Task: estimate the HSE06 on r2SCAN geometries result for 4H-SiC (P63mc) with Sn on 1.56% of the C sites (7.6×10²⁰ cm⁻³) (periodic array of neutral dopants, site beside 4 Si (hexagonal), at the undoped r2SCAN lattice, site symmetry 3m, no spin-orbit coupling) (remark: not checked against measurements; another form is close in energy, and other methods may prefer it).
Answer: band velocity relative to the undoped band's (corrected for the array's band folding, conduction band, at the level that one electron per dopant would reach) 0.98, spectral weight kept by the unfolded band (conduction band, at the level that one electron per dopant would reach) 96 %, share of the band on Sn (conduction band, at the level that one electron per dopant would reach) 2.9 % and share of the band on the replaced atom before doping (conduction band, at the level that one electron per dopant would reach) 0.3 %

Q: What does HSE06 give for monoclinic P21/c HfO$_{2}$ with 6.25% cation-site La doping and 1.56% of O sites vacant for charge compensation (stress-free, one quasi-random Hf30La2O63 cell)?
A: The mean static permittivity (at fixed strain) is 17.9, the lowest principal static permittivity (at fixed strain) is 15.3, the middle principal static permittivity (at fixed strain) is 18.5 and the highest principal static permittivity (at fixed strain) is 19.8.

Task: estimate the ωB97X-D3(BJ) result for the gas-phase addition TS for MoO$_{2}$Cl$_{2}$ + SiH$_{4}$ → Mo(SiH$_{3}$O)(OH)Cl$_{2}$ (singlet path).
Answer: H-Si distance (breaking bond) 1.79 Å, H-Si Mayer bond order (breaking bond) 0.43, H-O distance (forming bond) 1.25 Å, H-O Mayer bond order (forming bond) 0.44, Si-O distance (forming bond) 1.98 Å and Si-O Mayer bond order (forming bond) 0.58

Task: estimate the PBEsol on HSE06 geometries result for molybdenum on the hafnium site (MoHf) in m-HfO$_{2}$ (charge -3, spin 1/2, about C1 symmetry, nucleus: Hf with 7 O at 2.04 to 2.26 Å, 3.82 Å from the atom with the most spin) (remark: hardly checked against measurements for such a metal; this charge is never the stable one; the isotropic part lacks core polarization).
Answer: isotropic ¹⁷⁷Hf hyperfine coupling a 10.2 MHz and axial ¹⁷⁷Hf hyperfine coupling b (A∥ = a + 2b) 0.54 MHz

Task: estimate the LAK on r2SCAN geometries result for an O atom (bonded to 2 In, 1 Ga and 1 Zn at 1.96 to 2.32 Å) in In-Ga-Zn oxide (amorphous, 4:2:3 metal atomic ratio) (defect-free, quenched sample 5) (remark: such values missed their lab check; a learned potential made the glass).
Answer: quadrupole coupling C_Q of ¹⁷O 2.74 MHz

Q: What does RPBE//r2SCAN+rVV10 give for the removal of one surface atom as SiCl4(g) on α-cristobalite SiO$_{2}$(101) with 4.9 single silanols per nm², after replacing 4.9 OH per nm² by Cl (1.63 nm² cell) (remark: not checked against measurements; an upper bound)?
A: The removal energy (at the easiest site found, with any ligands taken from the surface) is 11.17 eV.

Task: estimate the HSE06 on r2SCAN geometries result for an In atom (neighbours O at 2.04, 2.11, 2.16, 2.16 and 2.18 Å; nearest metal Ga at 3.09 Å; 2.27 Å from the defect) at an O vacancy (charge +1; the missing O was bonded to 2 In and 2 Ga; nearest metals In at 1.8 Å, Ga at 2.0 Å, In at 2.3 Å, Ga at 2.8 Å and Ga at 3.4 Å) in amorphous In-Ga-O with In:Ga = 2:1 (remark: not checked against measurements; a learned potential made the glass; it may ionize in a larger cell; this method's Ga and In couplings were 30 to 70% too small in two measured radicals; the isotropic part lacks core polarization; this form is never the stable one in HSE06).
Answer: isotropic ¹¹⁵In hyperfine coupling 405 MHz, principal ¹¹⁵In hyperfine value (smallest in size) 384 MHz, principal ¹¹⁵In hyperfine value (middle in size) 386 MHz and principal ¹¹⁵In hyperfine value (largest in size) 445 MHz

Q: What does PBEsol give for Sc-doped layered hexagonal AlN (27.1% of cation sites, layers held flat) (clamped to the wurtzite phase's (0001) plane at -1% biaxial strain, one quasi-random Al35Sc13N48 cell) (remark: not checked against measurements)?
A: The energy relative to the wurtzite film is 303.5 meV per formula unit.

Task: estimate the rev-vdW-DF2 result for Ni(tmeda)Cl adsorbed on Ni-terminated δ-Ni2Si(100) (axes b < a < c) (tmeda: tetramethylethylenediamine) (remark: this method missed its lab check; some starts fell apart, so it may be short-lived).
Answer: formation energy (against Ni(s), CH4(g), NH3(g), HCl(g) and H2(g)) 2.42 eV

Task: estimate the HSE06 on r2SCAN+rVV10 geometries result for an interstitial Li at the 180° domain wall on (010) in polar orthorhombic (Pca21) Hf0.5Zr0.5O2 (with the tetragonal pattern reversed and the polar layers in register, which is locally Pbca, cations ordered in planes that alternate along c, charge +1, defect at (0, 0, 0.5) of the non-polar parent's cell, one defect per 53 Å² of wall) (remark: not checked against measurements; uncorrected for its images' field, which can attract the wall).
Answer: binding energy to the wall (positive if they attract) -0.002 eV and size of its energy difference between the two domains 0.000 eV

Task: estimate the PBEsol on rescaled r2SCAN geometries result for I bound to the Sc vacancy in Al$_{3}$Sc in Pm$\bar{3}$m (I next to 3 Sc and 9 Al, one Al atom moved from its own site to a site of Sc, including the vacancy's formation, I taken from HI with release of H2, removed Sc referred to the pure element) (remark: not checked against measurements).
Answer: solution energy (without zero-point energy) 4.90 eV and solution energy (with zero-point energy from r2SCAN) 4.91 eV

Task: estimate the r2SCAN result for the inclusion of four cubically stacked layers on (0001) in GaAs in P63mc (both faces together, repeated every 59 Å) (remark: not checked against measurements; a shift away from the gap comes only from the repetition).
Answer: calculated band gap narrowing 0.008 eV, valence band edge relative to the perfect crystal's -0.011 eV and conduction band edge relative to the perfect crystal's -0.019 eV

Task: estimate the ωB97X-D3(BJ) result for the gas-phase protolysis Ir(acac)(CO)2 + H2O2 → Ir(OOH)(CO)2 + Hacac (Hacac: acetylacetone (enol), acac: acetylacetonate).
Answer: Ir-O distance (new bond in the first product) 2.00 Å, Ir-O Mayer bond order (new bond in the first product) 0.97, Hirshfeld charge on the Ir in the first product 0.08 e, H-O distance (new bond in the second product) 1.01 Å and H-O Mayer bond order (new bond in the second product) 0.86

Task: estimate the optB88-vdW//rev-vdW-DF2 result for an adlayer of NH on Co/Si-terminated CoSi2(110) (1.21 nm² cell) (remark: not checked against measurements).
Answer: mean formation energy per adsorbate (0.8 per nm², against NH3(g) and H2(g)) -0.75 eV, mean formation energy per adsorbate (2.5 per nm², against NH3(g) and H2(g)) -0.78 eV and mean formation energy per adsorbate (4.9 per nm², against NH3(g) and H2(g)) -0.72 eV

Task: estimate the r2SCAN+rVV10 result for the band of the scissor of GeH2 bonded to two Si (one mode per cell) at the reacting site before the step H* + H* → H2(g) (with one atom from each of two neighbouring top atoms that aren't dimerised (SiH-H and GeH-H); each site atom also has an outer H) on H-covered Si(001)-2×1 (2.4 nm² cell) (remark: not checked against measurements; this method's intensities are noisy on Si and Ge, and weak ones by twofold or more).
Answer: infrared intensity (per cell, field normal to the surface) 4.7 km/mol

Task: estimate the TASK on r2SCAN geometries result for Ge (Fd-3m) with Al on 0.463% of the Ge sites (2.0×10²⁰ cm⁻³) (periodic array of neutral dopants, at the undoped r2SCAN lattice, no spin-orbit coupling, conduction band edge taken at L) (remark: not checked against measurements).
Answer: Fermi level below the valence band edge (undoped host with as many holes in jellium) 0.169 eV

Task: estimate the CCSD(T)//ωB97X-D3(BJ) result for the reaction SiCl$_{2}$(CO)(g) + e⁻ → SiCl(CO)⁺(g) + Cl⁻(g) + e⁻ (remark: not checked against measurements).
Answer: thermochemical threshold energy at 0 K 7.76 eV

Q: What does ωB97X-D3(BJ) give for gaseous MeSO3H (name: methanesulfonic acid)?
A: The zero-point energy is 1.717 eV.

Task: estimate the harmonic transition-state theory on rev-vdW-DF2 result for the reaction SiI2N(C(CH3)(NCH(CH3)2))(CH(CH3)2)* → SiIN(C(CH3)(NCH(CH3)2))(CH(CH3)2)* + I* on Ni/Si-terminated NiSi(111) (remark: this method missed its lab check on barriers; the surface itself rearranges; the saddle has no imaginary mode on a rigid slab; close to its periodic image, so may depend on the cell's size).
Answer: log10 of the backward rate constant in s⁻¹ (300 °C, per site at unit coverages) 6.3

Task: estimate the PBE0-D3(BJ)//ωB97X-D3(BJ) result for the gas-phase dissociative electron attachment e⁻ + SiH3(StBu) → SiH3⁻ + StBu (remark: not checked against measurements).
Answer: thermochemical threshold energy at 0 K 2.20 eV

Task: estimate the scalar-relativistic CCSD(T) result for an isolated pair of neutral S and Hg atoms (lowest electronic state found, spin-unrestricted) (remark: unlike r2SCAN's).
Answer: net number of unpaired spins (2.4 Å apart) 0.00

Task: estimate the r2SCAN-D4//ωB97X-D3(BJ) result for dissociative electron capture by gaseous Al(SiCl$_{3}$)Cl$_{2}$ to give Al(SiCl$_{3}$)Cl⁻ and atomic chlorine (remark: not checked against measurements).
Answer: thermochemical threshold energy at 0 K 2.38 eV

Task: estimate the ωB97M-V/SMD//B3LYP-D4 with 12 explicit outer waters and a learned potential's vibrations result for the aqueous conversion of [TiOCl3(OH)]²⁻ (square pyramidal, singlet) to [TiOCl3(OH)(H2O)]²⁻ (octahedral, singlet) (balanced by liquid water) (remark: not checked against measurements; unsure by about 10 kJ/mol).
Answer: standard Gibbs energy change at 25 °C 4.0 kJ/mol

Q: What does ωB97M-V//PBE0-D3(BJ) give for the gas-phase reaction Al(CH3CH(CH2)CH3)2(MeCp) → Al(CH3CH(CH2)CH3)(MeCp)(CH3) + CH3CHCH2 (remark: not checked against measurements)?
A: The reaction enthalpy at 298 K is 82.3 kJ/mol.